{"compound": "olivine NaYGeO₄", "method": "DFT (r2SCAN)", "nearest-neighbour Ge–O distance [Å]": 1.73, "nearest-neighbour Y–O distance [Å]": 2.21, "nearest-neighbour Na–O distance [Å]": 2.37}
{"compound": "monoclinic Bi₂TeO₆", "space_group": "P2₁/c", "method": "DFT (r2SCAN)", "nearest-neighbour Te–O distance [Å]": 1.92, "nearest-neighbour Bi–O distance [Å]": 2.17}
{"compound": "trigonal Y₂Rh₁₂Si₇", "space_group": "P3̄", "method": "DFT (r2SCAN)", "nearest-neighbour Rh–Si distance [Å]": 2.36, "nearest-neighbour Y–Si distance [Å]": 3.07}
{"compound": "rhombohedral Pb₄ScSb₃O₁₃", "space_group": "R3m", "method": "DFT (r2SCAN)", "nearest-neighbour Sb–O distance [Å]": 1.94, "nearest-neighbour Sc–O distance [Å]": 2.09, "nearest-neighbour Pb–O distance [Å]": 2.28}
{"compound": "orthorhombic Na₂ZnSi₂O₆", "space_group": "Fdd2", "method": "DFT (r2SCAN)", "nearest-neighbour Si–O distance [Å]": 1.60, "nearest-neighbour Zn–O distance [Å]": 1.93, "nearest-neighbour Na–O distance [Å]": 2.26}
{"compound": "Sr₂MnGe₂O₇ melilite", "method": "r2SCAN+U", "nearest-neighbour Ge–O distance [Å]": 1.72, "nearest-neighbour Mn–O distance [Å]": 2.03, "nearest-neighbour Sr–O distance [Å]": 2.57}
{"compound": "SrSnO3", "space_group": "R-3", "method": "DFT (r2SCAN)", "nearest-neighbour Sn–O distance [Å]": 2.07, "nearest-neighbour Sr–O distance [Å]": 2.43}
{"compound": "monoclinic Ag₂HgSnSe₃S", "space_group": "Cm", "method": "r2SCAN+rVV10", "nearest-neighbour Sn–S distance [Å]": 2.42, "nearest-neighbour Ag–S distance [Å]": 2.48, "nearest-neighbour Sn–Se distance [Å]": 2.55, "nearest-neighbour Hg–Se distance [Å]": 2.64}